Calculated properties

With ωB97X-D3(BJ), we obtain for gaseous V(OH)4⁺ (singlet, cation of: tetrahydroxovanadium) a Hirshfeld charge on V of 0.82 e and a Hirshfeld partial charge of each hydroxide ligand of 0.04 e.

Calculations on gaseous VOCl⁺ (doublet, cation of: chlorooxovanadium) with ωB97X-D3(BJ) yield a Hirshfeld charge on V of 1.11 e, a Hirshfeld charge on O of -0.13 e, a Hirshfeld charge on Cl of 0.02 e, a spin population (Hirshfeld) of the vanadium atom of 1.06, a spin population (Hirshfeld) of the oxygen atom of -0.12 and a spin population (Hirshfeld) of the chlorine atom of 0.06.

Calculations on gaseous V(OH)⁺ (quartet, cation of: hydroxovanadium) with ωB97X-D3(BJ) yield a Hirshfeld charge on V of 1.06 e, a Hirshfeld charge on the OH ligand of -0.06 e, a spin population (Hirshfeld) of the vanadium atom of 3.01 and a Hirshfeld Nα − Nβ for the hydroxo ligand of -0.01.

Calculations on gaseous V(NMe2)3⁺ (doublet, cation of: tris(dimethylamido)vanadium) with ωB97X-D3(BJ) yield a Hirshfeld charge on V of 0.53 e, a lowest Hirshfeld charge on a single dimethylamido ligand of 0.11 e, a highest Hirshfeld charge on an NMe2 ligand of 0.18 e, a spin population (Hirshfeld) of the vanadium atom of 1.17, a min. Hirshfeld spin pop., single NMe2 ligand of -0.11 and a highest Hirshfeld spin population ρ_spin on a single NMe₂ ligand of -0.01.

Calculations on gaseous VH4⁻ (triplet, anion of: vanadium tetrahydride) with ωB97X-D3(BJ) yield a Hirshfeld charge on V of -0.04 e, a q_Hirshfeld per H atom of -0.24 e, a spin population (Hirshfeld) of the vanadium atom of 2.02 and a Hirshfeld spin population on each H atom of -0.01.

With ωB97X-D3(BJ), we obtain for gaseous V(NH2)2⁺ (triplet, cation of: diamidovanadium) a Hirshfeld charge on V of 0.87 e, a charge on each amido ligand (Hirshfeld) of 0.07 e, a spin population (Hirshfeld) of the vanadium atom of 2.15 and a sum of Hirshfeld atomic spin populations within each NH2 ligand of -0.07.

Calculations on gaseous V(SiH3)Cl3⁻ (triplet, anion of: trichloro(silyl)vanadium) with ωB97X-D3(BJ) yield a Hirshfeld charge on V of 0.16 e, a Hirshfeld charge of the silyl group of -0.27 e, a q_Hirshfeld per Cl atom of -0.30 e, a spin population (Hirshfeld) of the vanadium atom of 1.89, a Hirshfeld spin population of the silyl group of -0.03 and a Hirshfeld spin population on each Cl atom of 0.05.

With ωB97X-D3(BJ), we obtain for gaseous VO(NH2)⁻ (quartet, anion of: amidooxovanadium) a Hirshfeld charge on V of -0.11 e, a Hirshfeld charge on O of -0.55 e, a sum of Hirshfeld atomic charges in the amido ligand of -0.34 e, a spin population (Hirshfeld) of the vanadium atom of 3.03, a spin population (Hirshfeld) of the oxygen atom of -0.08 and an amido ligand spin population (Hirshfeld) of 0.05.